Computed values

Within PET-OMat-S (machine-learned potential), hexagonal W5HfN6 [P-6m2, #187] is found to have a lowest ω_opt(Γ) (< 0 if imaginary) of 60.34 cm⁻¹.
Within PW91, CdZnO2 [Pmc21] (+1% uniaxial strain along [100]) is found to have a volume per atom of 14.2 Å3/atom.
Within SevenNet-0 (machine-learned potential), orthorhombic Ti2AlKO6 [Pmm2, #25] (remark: doubtful: it relaxed to a cell whose proportions differ from the given one's by over 8%) is found to have a B0 of 38 GPa.
orthorhombic Se (selenium) [Pmma, #51] was studied in PBEsol, where its mean density of states in a window of roughly ±0.2 eV centred on EF equals 0.496 states/eV per atom.